r²SCAN+rVV10 gives a surface N atom (bonded to 3 Ga, and to Mo of the adsorbate; 0.1 Å above the adsorbate-free surface's top heavy atom) beside intact adsorbed MoF6 on bare GaN(10-10) (coverage 1.01 per nm²) a N-Ga bond length (min) of 2.04 angstrom, a longest N–Ga bond of 2.05 angstrom and a distance from surface N to the bonded Mo atom of the adsorbate of 1.87 angstrom.